scalar-relativistic LDA run on an isolated pair of neutral F and W atoms, lowest electronic state found, head-on collision, by centre-of-mass energy (remark: not checked against measurements; lacks spin-orbit coupling, which matters here) finished: closest-approach distance at 1 eV = 1.366 Å, closest-approach distance at 3 eV = 1.328 Å, closest-approach distance at 10 eV = 1.235 Å, closest-approach distance at 30 eV = 1.092 Å, closest-approach distance at 100 eV = 0.886 Å